Calculated properties

Cs4Mg3Cd3Te8 [I222, orthorhombic] by r²SCAN+rVV10 → magnetic moment 0.00 Bohr magnetons per atom
Ba11PbBi8W4O36 [P1, triclinic], element: O, temperature: 1200, vacancies: 2 by PET-MAD corrected by r²SCAN, by classical dynamics → log10 O self-diffusivity (or upper limit) in MD simulations with a DFT-corrected force field at T = 1200 K and 2% O-site vacancy concentration -7.14 cm²/s, log O-ion conductivity (or upper bound) at 1200 K with 2% O vacancies -1.76 log₁₀ of S/cm
Li8MgNi [R-3m] by r2SCAN → shear modulus μ 9 GPa, elastic modulus (E) 23 GPa
CaMgS2 [R-3m] by r²SCAN+rVV10 → theoretical density 2.67 g/cm^3, formation energy with respect to competing phases 28 meV atom⁻¹, E_coh 4.61 eV/atom
CsAsSe2 [P21/c, monoclinic] by r2SCAN → K_0 12 GPa
LiCuO2 [Cmcm, orthorhombic] by HSE06 → computed smallest direct gap 2.74 eV
ZrGa2 [P63/mmc, hexagonal], (11-21) face by r2SCAN → γ_surf 1.42 J m⁻²
BiGeSe2I [C2/m, monoclinic] by r²SCAN+D4 → K_0 25 GPa
Co8Ge [I4/mmm, tetragonal] by r2SCAN → largest atomic magnetic moment 1.89 Bohr magnetons, μ_0M_s 1.65 T, magnitude of the spin polarization at the Fermi level 57 %, energy advantage of parallel spin alignment over the best alternative arrangement 221 meV per magnetic atom
BeAl2O4 [Pmma] by r2SCAN → K_0 226 GPa [measured: BeAl2O4 (olivine, Pnma): bulk modulus 242 GPa (single crystal, 300 K, isothermal, K' fixed at 4, natural sample, high-pressure X-ray diffraction)]
ZnBe3Se4 [Cm, monoclinic] by r²SCAN+rVV10 → theoretical density 4.62 g/cm^3, formation energy with respect to competing phases 21 meV atom⁻¹, E_coh 3.91 eV/atom
Sr6Ce2O9 [Cmcm], gap: HSE06, wavelength: 589, thickness: 500 by r²SCAN with independent particles and HSE06's gap, at long wavelengths → index of refraction n(λ → ∞) at the independent-particle level 1.85, long-wavelength birefringence in the independent-particle approximation 0.020